Computed values

In₀.₀₆₂₅Ga₀.₉₃₇₅As/In₀.₃₁₂₅Al₀.₄₃₇₅Ga₀.₂₅As, (001) orientation, at the in-plane lattice constant of GaAs | HSE06 with spin–orbit coupling | electron barrier from the first layer into the second: 0.190 eV | hole barrier from the first layer into the second: 0.156 eV | computed first layer's gap: 1.19 eV | computed second layer's gap: 1.54 eV
Pt(100) [Fm3̄m] on ZrB₁₂(100) [Fm3̄m], lattice match 4 | r2SCAN+rVV10 | work of separation: 4.63 J/m² | shortest distance across: 2.07 Å | contact potential: 1.80 eV
Mo₂GaC(0001) [P6₃/mmc] on top of Si(100) [Fd3̄m] | r2SCAN+rVV10 with HSE06 band edges (remark: this method failed a lab check: a barrier's change between two metals on one substrate) | electron barrier: 0.525 eV | hole barrier: 0.590 eV
Hf(101̄0) [P6₃/mmc] on BaS(100) [Fm3̄m] | r2SCAN+rVV10 (remark: this method failed a lab check: work of separation) | work of separation: 1.16 J/m²
CdCl2 on ZrSe3 | r2SCAN+rVV10 with HSE06 band edges | electron barrier from the lower sheet into the upper: 1.02 eV
I-42d CuAlSe2(110) on P-4m2 Si3Ge(112) [diamond structure (110)] | r2SCAN+rVV10 | work of separation: 1.83 J/m² | shortest distance across: 2.24 Å | interface dipole: -0.287 eV
AlN/Al₀.₁₂₅Ga₀.₈₇₅N, (0001) orientation, at the in-plane lattice constant of Al₀.₁₂₅Ga₀.₈₇₅N | HSE06 with spin–orbit coupling | electron barrier from the first layer into the second: -1.22 eV | computed first layer's gap: 5.15 eV | computed second layer's gap: 3.49 eV
V₃B₄(112) [Immm] on RbYS₂(0001) [R3̄m] | r2SCAN+rVV10 (remark: this method failed a lab check: work of separation) | work of separation: 0.377 J/m²
SiC(111)B [F4̄3m] on AlN(0001)A [P6₃mc] | r2SCAN+rVV10 | work of separation: 7.05 J/m² | shortest distance across: 1.91 Å | interface dipole: 0.571 eV
Au(111) on PbF2(111) (fluorite structure) | r2SCAN+rVV10 (remark: this method failed a lab check: a work of adhesion's change between two substrates) | contact angle: 125 degrees
single-layer ZrSe₂ contacted by Zn(0001) | r2SCAN+rVV10 with HSE06 band edges (remark: this method failed a lab check: a barrier's change between two contacts, against spectra) | electron barrier: 0.237 eV | hole barrier: 0.806 eV
FeAl₆(111) [Cmcm] on AlF₃(011̄2) [R3̄c] | r2SCAN+rVV10 (remark: this method failed a lab check: work of separation) | work of separation: 0.636 J/m²
Zn0.0625Cd0.9375Se/Zn0.5625Cd0.3125Mg0.125Se on InP(001) | HSE06 with spin–orbit coupling | electron barrier from the first layer into the second: 0.509 eV | hole barrier from the first layer into the second: 0.131 eV | computed first layer's gap: 1.36 eV | computed second layer's gap: 2.00 eV
BaAl₂O₄(0001) [P6₃22]/K₃Bi(0001) [P6₃/mmc] junction | r2SCAN+rVV10 with HSE06 band edges | valence offset (film less substrate): -3.65 eV | conduction offset (film less substrate): 1.82 eV
tetragonal Ti1 W7 in P4/mmm | DFT (r2SCAN) | bulk modulus: 291 GPa
Pt₂Si(101) [I4/mmm] on top of SiO₂(001) [P4₁2₁2], lattice match 3 | r2SCAN+rVV10 with HSE06 band edges (remark: this method failed a lab check: a barrier's change between two metals on one substrate) | electron barrier: 3.83 eV | hole barrier: 3.73 eV
GdAlO₃(100) [Pnma] on AlInAs₂(100) [P4̄m2] [zincblende (110)] | r2SCAN+rVV10 | work of separation: 1.19 J/m² | shortest distance across: 1.74 Å | interface dipole: -0.681 eV
HfZrO₄(001) [P2₁] [ferroelectric hafnia (100)] on BiVO₄(010) [C2/c] | r2SCAN+rVV10 | work of separation: 2.32 J/m² | shortest distance across: 2.22 Å | interface dipole: -0.0993 eV
Pnma PtSi(101) on P-3m1 Ge2Sb2Te5(0001) | r2SCAN+rVV10 with HSE06 band edges (remark: this method failed a lab check: a barrier's change between two metals on one substrate) | electron barrier: 0.0683 eV | hole barrier: 0.264 eV
Al(001)/SrF₂(111) (fluorite structure) | r2SCAN+rVV10 (remark: this method failed a lab check: a work of adhesion's change between two substrates) | work of separation: 0.400 J/m² | work of adhesion (at most twice the metal's surface energy): 0.398 J/m² | contact angle: 132 degrees
PtSe₂(0001) [P3̄m1] on top of Ca₃AsN(110) [Pnma] | r2SCAN+rVV10 with HSE06 band edges (remark: this method failed a lab check: a barrier's change between two metals on one substrate) | electron barrier: 1.55 eV | hole barrier: 0.0780 eV
HfH₂(101) [I4/mmm] on top of AgYTe₂(100) [P4̄2₁m] | r2SCAN+rVV10 with HSE06 band edges (remark: this method failed a lab check: a barrier's change between two metals on one substrate) | electron barrier: 0.659 eV | hole barrier: 0.778 eV
SrMg₂As₂(101̄1) [P3̄m1] on SrZn₂As₂(101̄1) [P3̄m1] | r2SCAN+rVV10 | work of separation: 1.25 J/m² | shortest distance across: 2.60 Å | interface dipole: -0.711 eV
CaF₂(110) [Fm3̄m]/BaTiO₃(100) [P4mm] junction, lattice match 2 | r2SCAN+rVV10 with HSE06 band edges | valence offset (film less substrate): -2.48 eV | conduction offset (film less substrate): 3.72 eV